Simulation summary

According to r²SCAN+rVV10, As2Cd2Sr (space group P-3m1, No. 164) (T = 300 K) has a wavenumber below which vibrational modes carry 50% of the heat current of 40 cm^-1 and a wavenumber below which vibrational modes carry 90% of the heat current of 77 cm^-1.
At the r²SCAN+U level, corundum-type Co4Nb2O9 (T = 300 K) shows a wavenumber below which vibrational modes carry 50% of the heat current of 68 cm^-1 and a wavenumber below which vibrational modes carry 90% of the heat current of 166 cm^-1.
According to DFT (r2SCAN), F7LaSn (space group P2_1/c, No. 14) (T = 300 K) has a wavenumber below which vibrational modes carry 50% of the heat current of 35 cm^-1 and a wavenumber below which vibrational modes carry 90% of the heat current of 148 cm^-1.
According to r²SCAN+rVV10, Ba5S4Te (space group C2/m, No. 12) (T = 300 K) has a wavenumber below which vibrational modes carry 50% of the heat current of 33 cm^-1 and a wavenumber below which vibrational modes carry 90% of the heat current of 82 cm^-1.
At the r²SCAN+rVV10 level, HfMnSe5Sr2 (space group Cmc2_1, No. 36) (T = 300 K) shows a wavenumber below which vibrational modes carry 50% of the heat current of 32 cm^-1 and a wavenumber below which vibrational modes carry 90% of the heat current of 105 cm^-1.
According to DFT (r2SCAN), Ba2LaF6 (space group Immm) (at 300 K) has a wavenumber below which vibrational modes carry 50% of the heat current of 42 cm^-1 and a wavenumber below which vibrational modes carry 90% of the heat current of 109 cm^-1.
At the r²SCAN+rVV10 level, Cu2HgSe4Sn (space group Pmn2_1, No. 31) (T = 300 K) shows a wavenumber below which vibrational modes carry 50% of the heat current of 22 cm^-1 and a wavenumber below which vibrational modes carry 90% of the heat current of 84 cm^-1.
At the DFT (r2SCAN) level, Mg3O4Zn (space group P-43m, No. 215) (T = 300 K) shows a wavenumber below which vibrational modes carry 50% of the heat current of 105 cm^-1 and a wavenumber below which vibrational modes carry 90% of the heat current of 264 cm^-1.
At the r²SCAN+U level, B2MnO6Sr2 (space group C2/m, No. 12) (T = 300 K) shows a wavenumber below which vibrational modes carry 50% of the heat current of 69 cm^-1 and a wavenumber below which vibrational modes carry 90% of the heat current of 225 cm^-1.
At the r²SCAN+U level, CrO7P2Tl (space group P2_1/c, No. 14) (T = 300 K) shows a wavenumber below which vibrational modes carry 50% of the heat current of 92 cm^-1 and a wavenumber below which vibrational modes carry 90% of the heat current of 334 cm^-1.
According to r²SCAN+U, Li3MnO4 (space group Pmn2_1, No. 31) (T = 600 K) has a wavenumber below which vibrational modes carry 50% of the heat current of 88 cm^-1 and a wavenumber below which vibrational modes carry 90% of the heat current of 243 cm^-1.
At the DFT (r2SCAN) level, BiLaO4 (space group P2_1/c, No. 14) (T = 300 K) shows a wavenumber below which vibrational modes carry 50% of the heat current of 49 cm^-1 and a wavenumber below which vibrational modes carry 90% of the heat current of 123 cm^-1.
At the r²SCAN+U+rVV10 level, Cl3Ti (space group C2/c, No. 15) (T = 600 K) shows a wavenumber below which vibrational modes carry 50% of the heat current of 53 cm^-1 and a wavenumber below which vibrational modes carry 90% of the heat current of 137 cm^-1.
At the DFT (r2SCAN) level, γ-MnS (space group P6_3mc, No. 186) (T = 300 K) shows a wavenumber below which vibrational modes carry 50% of the heat current of 49 cm^-1 and a wavenumber below which vibrational modes carry 90% of the heat current of 86 cm^-1.
According to DFT (r2SCAN), BBaCuNdO5 (space group P4bm, No. 100) (T = 600 K) has a wavenumber below which vibrational modes carry 50% of the heat current of 58 cm^-1 and a wavenumber below which vibrational modes carry 90% of the heat current of 347 cm^-1.
According to r²SCAN+rVV10, Al2GaSb3 (space group Cc, No. 9) (T = 600 K) has a wavenumber below which vibrational modes carry 50% of the heat current of 34 cm^-1 and a wavenumber below which vibrational modes carry 90% of the heat current of 82 cm^-1.